DFT results

| crystal | space group | system | theory | remark | enthalpy relative to the P3221 phase [meV atom⁻¹] |
|---|---|---|---|---|---|
| S | Pbam, no. 55 | 4.5 GPa | PET-OMat-S (machine-learned potential) | - | 224.4 |
| Se | Pmc2_1, no. 26 | 4 GPa | GGA-PBE | doubtful: it includes the strain energy of another functional's geometry | 82.90 |